Computed values

r2SCAN+rVV10 predicts that an unsupported (110) nanosheet comprising 2 cationic layers of t-HfO<sub>2</sub> (P42/nmc) (indexed on a 3.6 × 3.6 × 5.2 Å cell, in-plane lattice relaxed, with areas as cut, bare) (remark: not checked against measurements; the film left that phase as it relaxed, and what it became depends on the search) has an ε<sub>2</sub>, the smaller in-plane principal strain relative to bulk (tensile positive) of -9.97 %, a greater of the two in-plane principal strains relative to bulk, with tension taken as positive of 8.44 % and an energy released on relaxing the in-plane lattice parameters of 500.6 meV per cation.

r2SCAN+rVV10 gives the etch step *InF + F2(g) → *InF-F + F (on 1 As), where F is shared with In (F2 splitting its F-F bond; once the site has reacted with 1 F2) on (110)-oriented InAs with a clean surface (1.57 nm² cell) (remark: not checked against measurements) an adsorption energy of the unreacted molecule (negative = exothermic) of -0.23 eV and a ΔE<sub>rxn</sub> (separated reactants → product) of -5.62 eV.

r2SCAN+rVV10 gives the etch step H2O2(g) → H2O (near the surface, with no covalent bond to it) + O (on a further Si and a further Si), with the surface's Si-Si parted (the first reaction of H2O2 near the Si-Si dimer bond of (*Si)2(*SiH)SiH; biaxially strained by -2%) on H-terminated Si(100)-(2×1) (one H per dimer atom) (1.14 nm² cell) a scissile O–O bond length in the transition-state geometry of 1.76 Å and a lower limit on the imaginary-mode frequency ν<sub>i</sub> at the saddle point of 407 cm^-1.

HSE06 ΔSCF on r2SCAN+rVV10 geometries predicts that a surface Cu atom (bonded to O, and to O of the adsorbate; 0.6 Å below the adsorbate-free surface's top heavy atom) beside reacted CF3COOH (split into C2F3O2 (on Cu) and H (on O)) on clean (111)-oriented Cu<sub>2</sub>O surface (coverage 0.81 per nm²) (remark: its lab check passed, but had no case like this; another termination may be more stable; the surface is metastable, as it has a lower form; includes a rearrangement of the slab; other products may be lower; less sure for a transition metal in a compound) has a copper 2p3/2 core-electron binding energy shift (ΔCEBE) from the same level in the substrate of 0.18 eV.

PW6B95-D3(BJ)//ωB97X-D3(BJ) predicts that the protolytic elimination of H<sub>2</sub> from SiH<sub>2</sub>IN(CH<sub>3</sub>)<sub>2</sub> + HI to form SiHI<sub>2</sub>N(CH<sub>3</sub>)<sub>2</sub> in the gas phase (remark: the same calculation in ωB97M-V missed its lab check on activation energies) has a H(TS) − H(separated reactants) at 298 K on the singlet (S = 0) surface of 117.9 kJ mol⁻¹.

ωB97M-V/C-PCM//B3LYP-D4 with no outer waters and a literature proton hydration energy predicts that the aqueous equilibrium [Ru(C2HO4)(H2O)5]⁺ ⇌ [Ru(C2O4)(H2O)4] + H2O + H⁺ (ligand, in any protonation state: oxalate) (remark: the same calculation in ωB97M-V/SMD missed its lab check) has an acidity constant pK_a at 25 °C of -0.9.

r2SCAN predicts that vacancy-assisted K migration in cubic AlSc (#221) (on Al's site, paired with a vacancy of Al) has a net atomic charge of K from Bader analysis, lowest-energy state of 0.49 e, a local magnetic moment on K in the most stable configuration of 0 μ_B, a relaxation volume in the lowest-energy state of 16.1 Å³ and a minimum K-Sc distance in the ground state of 2.74 Å.

r2SCAN predicts that Zr dissolved in cubic HfC (hafnium(IV) carbide) (#225) (rich limits set by the pure elements or spontaneous vacancies, ignoring other compounds) (remark: this method missed its lab check; this route is in doubt) has an activation energy for Hf-vacancy-mediated diffusion at equilibrium under Hf-rich conditions, referenced to the most stable site of 13.21 eV and an equilibrium E<sub>a</sub> for Hf-vacancy-assisted diffusion from the ground-state site, C-rich of 11.77 eV.

r2SCAN predicts that Co substituting for Cu at the coincidence interface of Al-terminated θ-CuAl2(001) with Ti(0001) (one solute atom per 1.08 nm², matched at 3:15 surface cells, rotated by 15°, Ti strained by 0.1% and -3.6%) (remark: not checked against measurements; an idealized interface, with no sites tried inside the Ti; the partner has distorted; the host has moments that may be an artifact; the interface was relaxed in a higher electronic state; the conductor would break within itself first; the fracture surfaces are metastable) has an E<sub>seg</sub>^FS, substitutional solute from bulk CuAl<sub>2</sub> to the CuAl<sub>2</sub> fracture surface (negative = bound) of -0.19 eV.

B3LYP-D4/C-PCM with 12 explicit outer waters predicts that the aqueous species Mg(C<sub>3</sub>H<sub>2</sub>O<sub>4</sub>)(OH)(H<sub>2</sub>O)<sub>3</sub>⁻ (octahedral, singlet, ligand bound by 2 carboxyl O; ligand, in any protonation state: malonate) has an average distance from magnesium to the coordinated carboxyl oxygen of 2.083 Å, an average Mg–OH bond length of 2.024 Å, a d<sub>avg</sub>(Mg–OH₂) of 2.140 Å, a number of H-bonds donated by the solute to the outer waters of 7 and a H-bond count with outer waters (solute as acceptor) of 9.

HSE06 gives an O vacancy near the interface of GeO2 on Ge(001) (4.8 Å into the amorphous GeO2 from interface 1, at a site bonded to 2 Ge) (remark: one site in one model; one charge is only metastable; this method missed its lab check) a +1/0 CTL with respect to the VBM of Ge of -0.41 eV, a depth of the (+1/0) transition level below the Ge conduction band edge of 1.08 eV, a (+1/0) charge transition level above the a-GeO<sub>2</sub> VBM of 3.00 eV, a CTL (+1/0) depth below the a-GeO<sub>2</sub> CBM of 2.19 eV, a 0/-1 CTL with respect to the VBM of Ge of 1.29 eV and a depth of the (0/-1) transition level below the Ge conduction band edge of -0.63 eV.

r2SCAN+rVV10//rev-vdW-DF2 gives the reaction HfCp(NH)* + H* → Hf(NH)* + CpH* on Hf/N-terminated HfN(100) (remark: this method puts whole depositions too far uphill) a reaction energy with each species adsorbed separately of 1.72 eV.

PBEsol on r2SCAN+rVV10 geometries gives a free-standing (101) film of 8 cation layers cut from polar orthorhombic (Pca21) Hf0.5Zr0.5O2 (polar axis c, Hf and Zr in alternate planes, with 1 NH3 taken up on each face per 37 Å² cell) (remark: not checked against measurements; it may have no barrier to the lower form; sensitive to the arrangement of H; only metastable) a vacuum level offset ΔE<sub>vac</sub> (positive polar face minus negative polar face) of -1.70 eV.

RPBE//r2SCAN+rVV10 gives the etch step Br2(g) → Br (on 1 Al) + Br (on 1 O), with the surface's O-Al formed (Br2 breaking its Br-Br bond) on adsorbate-free (0001) surface of alpha-phase Al<sub>2</sub>O<sub>3</sub> (1.37 nm² cell) (remark: not checked against measurements) an E<sub>act</sub> (adsorbed reactants → TS) of 0.62 eV, a ΔE<sub>TS</sub> vs. isolated reactants of 0.34 eV and a reverse barrier (from the adsorbed state) of 0.47 eV.

rev-vdW-DF2 + harmonic transition-state theory gives the inward B diffusion step at the Ti<sub>5</sub>Si<sub>3</sub>(0001) surface terminated by Si and Ti (2.1 B atoms/nm², from its most stable site on the surface to that up to 2.15 Å deep) (remark: not checked against measurements) a rate constant at 200 °C expressed as log₁₀(k/s⁻¹) of 10.0, a rate constant at 300 °C expressed as log₁₀(k/s⁻¹) of 10.5 and a rate constant at 400 °C expressed as log₁₀(k/s⁻¹) of 10.9.

r2SCAN+rVV10 predicts that reconstructed hydroxylated hexagonal La<sub>2</sub>O<sub>3</sub>(0001) with OH groups after adsorption of 3.3 HF/nm² (1.20 nm² cell) (remark: a rebuilt layer, which a real surface needn't reach) has an average net charge from Bader analysis per added F atom coordinated by 3 La and located over 0.6 Å lower than at least one of them of -0.82 e and a mean F–La bond distance for added F coordinated to 3 La and lying more than 0.6 Å below at least one of them of 2.489 Å.

r2SCAN gives interstitial oxygen in amorphous indium gallium zinc oxide (In:Ga:Zn = 2:1:3) (at a site where it rests at charge 0 as a peroxide ion, with O bonded to Zn at 2.01 Å, Ga at 2.13 Å, Zn at 2.39 Å, and O bonded to Zn at 1.98 Å, Zn at 2.09 Å, In at 2.50 Å) (remark: a learned potential made the glass; not checked against measurements, and a related check on crystals missed; a single hole may be bound too weakly; one site in one model) an acceptor level (0/-) below E<sub>c</sub> of 0.10 eV and an acceptor level (0/-) above E<sub>v</sub> of 0.91 eV.

r2SCAN on HSE06 geometries predicts that the Al–H complex (Al<sub>Ti</sub>–H<sub>i</sub>) in rutile titanium(IV) oxide (#136) (charge -1, spin 1/2, about C1 symmetry, nucleus: Ti with 6 O at 1.97 to 2.04 Å, with the most spin) (remark: not checked against measurements) has a nuclear quadrupole coupling constant C<sub>Q</sub> of ⁴⁷Ti of 12.7 MHz.

r2SCAN+rVV10//rev-vdW-DF2 gives the elementary step Cu(CH<sub>3</sub>NC(CH<sub>3</sub>)NCH<sub>2</sub>)(ads) → Cu(ads) + CH<sub>3</sub>NC(CH<sub>3</sub>)NCH<sub>2</sub>(ads) on the Cu(111) surface (remark: this method puts whole depositions too far uphill) a reaction energy with each species adsorbed separately of 0.14 eV.

LC-ωPBE predicts that a threefold-coordinated Ge with two Si and one Ge neighbours and an unpaired dangling bond, near SiO<sub>2</sub> on relaxed Si<sub>0.5</sub>Ge<sub>0.5</sub>(001) (1.4 Å into the Si0.5Ge0.5 from interface 1, total charge 0, reaction: Ge• + H2O → Ge-OH + H) (remark: one path at one site in one model; the released atom ends up bonded, not free; not checked against measurements) has an activation energy of the forward reaction of 1.73 eV, a backward barrier of 1.02 eV and an energy difference between final and initial states, E<sub>f</sub> − E<sub>i</sub> of 0.71 eV.

r2SCAN + one-dimensional multiphonon theory with HSE06 coupling predicts that Zr on Ga's site next to a vacancy of O in beta-Ga2O3 (C2/m) (on the Ga site with 6 O neighbours at a mean 2.00 Å and the O site with 4 Ga neighbours at a mean 2.01 Å, net spin 1 μB at charge +2 and 0 μB at charge +1, in a metastable form at charge +2 and +1) (remark: one charge is never the lowest (negative U); the pair isn't bound at some charges; near or past the s-wave limit, so it only shows fast capture; such values missed their lab check badly, and real capture can be far faster) has a direct non-radiative multiphonon capture cross-section for electrons at 300 K, defect initially in charge state +2 of 7.3e-13 cm².

HSE06-D3//r2SCAN+rVV10 predicts that adsorbed C<sub>2</sub>H<sub>6</sub> on a bare β-Si<sub>3</sub>N<sub>4</sub> (0001) surface (coverage 0.67 per nm², intact) (remark: not checked against measurements; the surface is metastable, as it has a lower form; at best metastable, as a reacted form is lower in r2SCAN+rVV10) has an adsorption energy E<sub>ads</sub> (negative = exothermic) of -0.61 eV.

r2SCAN+rVV10//rev-vdW-DF2 gives SiH3OCH3 adsorbed on Si-terminated HfSi(210) (axes b < c < a) (remark: the same calculation in rev-vdW-DF2 missed its lab check on binding energies) a ΔG<sub>ads</sub> (harmonic approximation, 200 °C, 10 Pa) of -0.46 eV, a ΔG<sub>ads</sub> (harmonic approximation, 300 °C, 10 Pa) of -0.19 eV and a ΔG<sub>ads</sub> (harmonic approximation, 400 °C, 10 Pa) of 0.08 eV.

r2SCAN+rVV10 predicts that the band of the Si-H stretch of SiH bonded to three Si (one mode per cell) at the reacting site after the step PH3(g) → PH2* + H* (at the two atoms of one dimer (bare Si and bare Si)) on clean (001) surface of Si<sub>0.75</sub>Ge<sub>0.25</sub>, 2×1-reconstructed (2.4 nm² cell) (remark: the product may have lower forms) has an average bond length for the stretching mode of 1.491 Å and a bond-parallel Cartesian force constant k<sub>∥</sub> between the two bonded atoms of 16.2 eV/Å².

r2SCAN+rVV10//rev-vdW-DF2 predicts that the dissociation of adsorbed SiH<sub>2</sub> into adsorbed SiH and H on the Co/Si-terminated CoSi<sub>2</sub>(110) surface (remark: the same calculation in rev-vdW-DF2 missed its lab check; the saddle has no imaginary mode on a rigid slab; the top lies below the separated reactants or products) has a barrier height from the adsorbed reactant to the transition state of -0.05 eV.

HSE06 gives N_O near the Al<sub>2</sub>O<sub>3</sub>/GaN(0001) interface (4.6 Å into the amorphous Al2O3 from interface 2, the N face, (000-1), of GaN against Al2O3, at a site bonded to 3 Al) (remark: one site in one model; this method missed its lab check; includes rebonding) an optical (vertical) defect level for charge 0 → -1, referenced to the valence band edge of GaN of 3.81 eV, an E<sub>relax</sub> after vertical transition (0 → -1) of 2.10 eV, an optical (vertical) defect level for charge -1 → 0, referenced to the valence band edge of GaN of -0.07 eV, an E<sub>relax</sub> after vertical transition (-1 → 0) of 1.78 eV and a ΔQ between the relaxed geometries of charge states 0 and -1 of 4.3 amu^½ Å.

HSE06 on r2SCAN geometries predicts that an H atom (neighbours Zn at 1.57 Å (which has 3 O), In at 2.16 Å (5 O); nearest O at 2.81 and 2.98 Å) at an O vacancy holding one H (charge 0; as H on metal; the missing O was bonded to 3 In and 1 Zn; nearest metals In at 1.9 Å, In at 2.4 Å, Zn at 2.5 Å, In at 2.6 Å and Zn at 3.6 Å) in amorphous In-Ga-Zn-O (In:Ga:Zn = 4:2:3) (remark: a learned potential made the glass; it may ionize in a larger cell; this form is never the stable one in HSE06) has an integrated s spin density within the atom's PAW sphere of 0.022 electrons.

r2SCAN predicts that Si-site In near the a-SiO<sub>2</sub>/a-InGaZnO<sub>4</sub> interface (2.1 Å into the amorphous SiO2 from interface 1, at a site bonded to 4 O) (remark: one site in one model; includes a wider rearrangement of the stack; involves a charge at which the stack's own anions bond to each other; not converged with the cell's size; its depth differs with its charge; the same calculation in HSE06 missed its lab check) has an effective correlation energy U for defect charge q = 0 of -0.01 eV.

PBEsol on r2SCAN geometries predicts that a vanadium atom occupying an Ir lattice site in orthorhombic IrSi (iridium monosilicide) (#62) (remark: not checked against measurements) has a dissolution energy of V with elemental bulk V and Ir as reference states of 0.74 eV.

r2SCAN+rVV10//rev-vdW-DF2 gives the dissociation of adsorbed SiH<sub>4</sub> into adsorbed SiH<sub>3</sub> and H on PF<sub>3</sub>-precovered Ni/Si-terminated NiSi(111) (2.6 PF<sub>3</sub>/nm²) (1.16 nm² cell) (remark: the same calculation in rev-vdW-DF2 missed its lab check on clean surfaces' barriers) a barrier height from the adsorbed reactant to the transition state of 0.26 eV, an activation energy of the reverse reaction from the separately adsorbed products of 1.87 eV and a transition-state energy referenced to the vapor-phase reactant of -0.07 eV.

r2SCAN ΔSCF on r2SCAN+rVV10 geometries gives a Si atom (in C4H12N2Si; bonded to 2 N, and to O and Ir of the surface) of reacted SiH2(NMe2)2 (split into C4H12N2Si (on Ir and O), H (on O) and H (on Ir)) on p(2×2)-O/Ir(111) (0.25 ML, fcc hollow) (coverage 0.98 per nm²) (remark: its lab check passed, but had no case like this; other products may be lower) a Si 2p3/2 binding energy (referenced to the Fermi level, calibrated to one measured line) of 100.80 eV.

optB88-vdW//rev-vdW-DF2 predicts that the reaction N(CH3)2* → CH3NCH2* + H* on Si-terminated Mo3Si(110) precovered with 11.8 O per nm² (1.35 nm² cell) (remark: the same calculation in rev-vdW-DF2 missed its lab check on clean surfaces' barriers; the layer has a lower arrangement that the search missed; the surface itself rearranges) has a ΔE<sub>a</sub>,app (covered − clean), with gas-phase reference states of -0.45 eV.